DFT results

Task: estimate the transition-state theory on rev-vdW-DF2//r²SCAN+rVV10 result for the reaction O-H* + Hf(NMe2)4 → O-Hf(NMe2)3* + HNMe2 (Hf(NMe2)4 = tetrakis(dimethylamido)hafnium) at a full inhibitor layer of 1,2,4-triazole (bound by triazole + OH* → C2H2N3* + H2O; 3.4 per nm²), less one molecule per cell, on amorphous SiO2 with 4.1 OH per nm² (1.45 nm² cell, gas at 10 Pa) (remark: not checked against measurements; from a constrained structure, not a true saddle; one patch of a glass that a learned potential made; the slab has a lower form; with estimated vibrations).
Answer: log10 of the net turnover frequency in s⁻¹ at 150 °C, neglecting competing reactions 4.1, log10 of the net turnover frequency in s⁻¹ at 250 °C, neglecting competing reactions 4.1 and log10 of the net turnover frequency in s⁻¹ at 350 °C, neglecting competing reactions 3.5

Task: estimate the r²SCAN+rVV10 result for a vacuum-separated Hf0.5Zr0.5O2 (011) slab containing 12 cation planes and constructed from the non-centrosymmetric orthorhombic structure (space group Pca2_1) (bulk P_s along c, interleaved Hf and Zr atomic layers, nothing adsorbed, faces named from the direction of P_s as cut) (remark: this method missed its lab check; the film left that phase as it relaxed, and what it became depends on the search).
Answer: deviation of the cation interplanar spacing d_7,8 from its bulk value (planes indexed from the surface with positive polarization charge) -24.0 %, deviation of the cation interplanar spacing d_8,9 from its bulk value (planes indexed from the surface with positive polarization charge) 31.4 %, deviation of the cation interplanar spacing d_9,10 from its bulk value (planes indexed from the surface with positive polarization charge) -27.1 %, deviation of the cation interplanar spacing d_10,11 from its bulk value (planes indexed from the surface with positive polarization charge) 38.8 % and deviation of the cation interplanar spacing d_11,12 from its bulk value (planes indexed from the surface with positive polarization charge) -36.0 %

Task: estimate the CCSD(T) with measured sublimation enthalpies result for the reaction Ir(MeCp)(chd)(g) + 3/4 HCHO(g) → Ir(s) + cyclo[C(CH2)CHCHCHCH](g) + C6H6(g) + 3/4 CH4(g) + 3/4 H2O(g) (chd: 1,3-cyclohexadiene).
Answer: ΔH(298 K) of reaction -0.55 eV

Task: estimate the DFT-LDA result for antipolar orthorhombic Pbca ZrO2 with a strontium cation fraction of 3.12% and a compensating oxygen-vacancy concentration of 1.56% of O sites (coherent with the (111) plane of the polar phase at -3% biaxial strain, in its own most stable orientation, one SQS supercell (Zr31SrO63)) (remark: not checked against measurements).
Answer: shortest pseudocubic lattice parameter 4.951 Å, intermediate-length cell edge in the pseudocubic setting 5.011 Å and length of the longest pseudocubic cell edge 5.159 Å

Task: estimate the PBE0-D3(BJ)/SMD//B3LYP-D4 result for the aqueous cleavage of the Si-Si bond of SiF-Si under the dimer of a nine-atom cage cut from Si(100) and capped with H (a cluster model of silicon) by HF2⁻ (3 further explicit waters, etchant at 1 mol/L, associative path) (remark: this method missed its lab check; no saddle was found, so a constrained structure stands in for it; in ωB97M-V/SMD it lies below a neighboring minimum, so is no barrier from that side).
Answer: Gibbs free energy of TS2 (Si–Si bond cleavage) relative to the separated reactants at 25 °C 70.3 kJ/mol

Q: What does r²SCAN+rVV10 give for a 2-atom Ir cluster on the bare, p(2×2)-reconstructed Si(100) surface with buckled dimers (lowest-energy configuration found, surface reaction allowed) (remark: may include a change of the surface itself; an atom lies within the surface; it reacts with the surface, and a lower structure may well be missing; the program warned about an electronic state)?
A: The shortest intracluster Ir–Ir distance is 2.74 Å, the closest contact with a surface Si atom is 2.28 Å, the net Hirshfeld spin moment of the cluster is 0.2 Bohr magnetons and the E_adh, frozen free-cluster reference (positive = bound) is 11.08 eV.

Q: What does r²SCAN+rVV10 give for Nb,N-codoped polar orthorhombic Hf0.5Zr0.5O2 (Pca2₁) with Nb on 6.25% of cation sites and N on 3.12% of anion sites (zero external stress, random alloy modelled by one Hf15Zr15Nb2O62N2 SQS)?
A: The ECN of Nb is 6.2, the mean Nb bond length is 2.052 Å, the ECN of Hf is 6.8, the mean Hf bond length is 2.134 Å, the ECN of Zr is 6.7 and the mean Zr bond length is 2.145 Å.

Q: What does HSE06 on r²SCAN geometries give for an O atom (bonded to 1 In and 2 Zn; 3.45 Å from the defect) at an O vacancy (charge 0; the missing O was bonded to 1 In and 2 Ga; nearest metals Ga at 1.5 Å, Ga at 1.6 Å, In at 2.7 Å, Zn at 3.3 Å and In at 3.5 Å) in a-In–Ga–Zn–O with cation ratio In:Ga:Zn = 1:3:2 (remark: such values missed their lab check; a learned potential made the glass)?
A: The ¹⁷O NMR quadrupolar coupling parameter C_Q is 6.25 MHz.

Task: estimate the r2SCAN meta-GGA result for In on Hf's site next to a vacancy of O in monoclinic HfO2 (P21/c) (charge -1, on the O site with 3 Hf at 2.04 to 2.14 Å) (remark: such values missed their lab check).
Answer: initial-state shift in O 1s core-electron binding energy (ΔCEBE) from its perfect-crystal value, for a single atom 2.4 Å from the defect center -0.46 eV, initial-state shift in O 1s core-electron binding energy (ΔCEBE) from its perfect-crystal value, for a single atom 2.5 Å from the defect center -0.46 eV, initial-state shift in O 1s core-electron binding energy (ΔCEBE) from its perfect-crystal value, for a single atom 2.6 Å from the defect center -0.30 eV, initial-state shift in O 1s core-electron binding energy (ΔCEBE) from its perfect-crystal value, for a single atom 2.7 Å from the defect center -0.44 eV, initial-state shift in O 1s core-electron binding energy (ΔCEBE) from its perfect-crystal value, for a single atom 2.9 Å from the defect center -0.01 eV and initial-state O 1s core-level shift (CLS, binding-energy scale) from the perfect lattice for one atom in the shell 3.0 Å from the defect center, ranked 3rd of the shell's 3 site classes by decreasing value -0.10 eV

Task: estimate the CCSD(T)//PBE0-D3(BJ) result for the gas-phase reaction SnMe3(NHEt) → SnMe3 + NHEt (remark: not checked against measurements).
Answer: BDE at 298 K 298.0 kJ/mol

Task: estimate the r²SCAN-D4//ωB97X-D3(BJ) result for the electron-induced dipolar dissociation of gaseous FSO3H into OSFO2⁻ and H⁺ (parent molecule: fluorosulfonic acid) (remark: not checked against measurements).
Answer: thermochemical onset at 0 K 13.06 eV

Q: What does PBE0-D3(BJ)//ωB97X-D3(BJ) give for the gas-phase dissociation Al(vinyl) → Al + C2H3 (remark: not checked against measurements)?
A: The bond dissociation energy at 0 K is 3.29 eV.